DFT results

r2SCAN+rVV10 run on α-cristobalite SiO2(101) slab with 4.9 single Si–OH groups per square nanometer of surface, reaction O-AlEt2* + H → O-AlEt* + C2H6 (ligand's removal by a hydrogen atom; following O-H* + AlEt3 → O-AlEt2* + C2H6; the grafted Al is bonded to one O and one OH of the surface), 1.63 nm² surface cell (remark: not checked against measurements) finished: barrier height ΔE‡ referenced to the adsorbed reactant state = 0.83 eV, ETS relative to the separated reactants = 0.77 eV, reverse barrier height measured from the adsorbed product state = 2.06 eV, overall energy barrier including desorption (largest rise from any state to a subsequent one) = 0.83 eV